Formula  Symmetry  Case  Method  Remark  Result  experiment
Ti2PtPdSi2  Pmn21, no. 31  -  PBE  without LO-TO splitting  ω_max(Γ) 415 cm^-1  -
BaPb  P21/m, no. 11  -  PBE  -  volume 42.4 Å^3/atom  -
CeFe2Si2  I4/mmm, no. 139  -  LDA  -  cell parameter a 3.945 angstrom; unit-cell parameter c 9.335 angstrom; ρ_calc 7.040 g/cm³; mean nearest-neighbor separation 2.403 angstrom; separation of the closest pair of atoms 2.240 angstrom  a = 3.991, c = 9.881 Å (CeAl2Ga2 type, X-ray diffraction)
InS  C2/m  sheet, 1 layer  HSE06@PBE  -  calculated band gap 2.75 eV  bulk InS (orthorhombic, Pnnm): band gap 1.9 eV
Sn4S5Se3  Pm, no. 6  -  PBE+D3(BJ)  -  cell parameter a 6.458 angstrom; b lattice parameter 3.732 angstrom; unit-cell parameter c 11.80 angstrom; ρ_calc 5.091 g/cm³; mean nearest-neighbor separation 2.624 angstrom; angle β between the conventional lattice vectors a and c 90.02 °  -
Cs2NaAlCl6  Fm-3m, no. 225  H_i (q = 0) center, 30-atom cell, μ_i = μ_i(pure element)  PBE+D3(BJ)  doubtful: it includes the strain energy of another functional's geometry  formation energy E_f 2.40 eV  -
rutile MoO2  P42/mnm  (100) surface, 11.7 Å film  PBE  -  surface energy per unit area 1.17 J/m^2  -
stishovite (SiO2)  P42/mnm  neutral F interstitial, 24-atom cell, O-rich  PBE  -  formation energy E_f 5.43 eV  -
LiGaS2  P-3m1, no. 164  Cl_S center, 1 of 18 replaced  PBEsol  -  ΔE_sub -0.22 eV  -
C40 VSi2  -  (0001) surface plane, 10.6 Å thin film  PBEsol  -  magnetic moment 0.19 Bohr magnetons per atom  -
Nb6SiC2N3  Amm2, no. 38  -  PBEsol  -  density of states N(E) averaged over approximately E_F ± 0.4 eV 0.517 states/eV per atom  -
Mg2Hg  Pnma  Pb substituting for Hg, 1 in 8  PBEsol  -  density of states N(E) averaged over approximately E_F ± 0.4 eV 0.346 states/eV per atom  -